Calculated properties

Compound  Case  Method  Remark  log10 of the Ru(0001)/Al2O3 uptake rate ratio at 150 °C  log10 of the Ru(0001)/Al2O3 uptake rate ratio at 350 °C
bare ruthenium(0001) versus amorphous Al2O3, OH coverage 7.2 nm⁻²  initial uptake of (ethylcyclopentadienyl)(pyrrolyl)ruthenium with no inhibitor, 10 Pa precursor partial pressure  transition-state theory on rev-vdW-DF2//r²SCAN+rVV10 (no better than guessing on published processes)  this method missed its lab check on sticking probabilities; first steps on ideal surfaces, not a film's selectivity; one patch of a glass that a learned potential made; the slab has a lower form; this approach missed its lab check on selectivity; uptake on Al2O3 is rough; uptake on Ru(0001) may be too high  0.0  5.8